Calculated properties

compound  space group  system  method  result
As₂CdCu₅S₆Se₂  P1, triclinic  middle dopant pair  HISS  density of states within about 0.4 eV of the Fermi level 0.183 states/eV per atom
AuInPt₆  P4/mmm, tetragonal  neutral C in an interstitial position, supercell size: 32 atoms  r2SCAN meta-GGA  density of states within about 0.4 eV of the Fermi level 0.761 states/eV per atom
AgPt₃  I4/mmm, tetragonal  -  DFT (PBEsol)  density of states within about 0.4 eV of the Fermi level 1.090 states/eV per atom
Bi₂GeLa₆Te₃  C2/m, monoclinic  neutral interstitial Bi, supercell size: 36 atoms  vdW-DF2  density of states within about 0.4 eV of the Fermi level 0.463 states/eV per atom
MnNi₄Y  F4̄3m, cubic  substitutional Sr on the Y site, substitution level 1/4  r2SCAN meta-GGA  density of states within about 0.4 eV of the Fermi level 0.731 states/eV per atom; spin polarisation near the Fermi level -54.37 %; net spin moment of the cell 23.42 μB; largest spin moment on one atom 4.242 μB
C₇MoNb₄Ta₂  R3̄m, rhombohedral  substitutional Sn on the Ta site, dopant: Sn, 16.7%  DFT (PBEsol)  density of states within about 0.4 eV of the Fermi level 0.363 states/eV per atom
In₅Pt₁₁  P2/m, monoclinic  -  HSE12s  density of states within about 0.4 eV of the Fermi level 0.349 states/eV per atom
Ga₄IrPtSr₂  Pm, monoclinic  -  rVV10  density of states within about 0.4 eV of the Fermi level 0.480 states/eV per atom
Cu₃Ir  P6₃/mmc, hexagonal  neutral Ir-site vacancy, supercell size: 24 atoms  r2SCAN meta-GGA  density of states within about 0.4 eV of the Fermi level 0.791 states/eV per atom
Ag₃Au₁₂Pd  P4/mmm, tetragonal  neutral antisite Ag on the Au sublattice (site 4 of 5), supercell size: 32 atoms  AM05  density of states within about 0.4 eV of the Fermi level 0.303 states/eV per atom
La₂PTe  R3m, rhombohedral  neutral interstitial Te, supercell size: 28 atoms  TM  density of states within about 0.4 eV of the Fermi level 0.433 states/eV per atom
Ir₃LaZn₂  P6/mmm, hexagonal  neutral Ir-site vacancy, supercell size: 36 atoms  DFT (PBEsol)  density of states within about 0.4 eV of the Fermi level 0.767 states/eV per atom
AuSnSb  P213  -  r2SCAN+SOC  density of states within about 0.4 eV of the Fermi level 0.360 states/eV per atom
MgRu₅Y₆  Immm, orthorhombic  -  r2SCAN meta-GGA  density of states within about 0.4 eV of the Fermi level 0.587 states/eV per atom
CoNiPdPt  I4̄m2, tetragonal  -  DFT (PBEsol)  density of states within about 0.4 eV of the Fermi level 1.331 states/eV per atom; spin polarisation near the Fermi level -49.11 %; largest spin moment on one atom 1.933 μB
B27 SiTi  -  substitutional Mg on the Si site, dopant: Mg, 25%  optB86b-vdW  density of states within about 0.4 eV of the Fermi level 0.699 states/eV per atom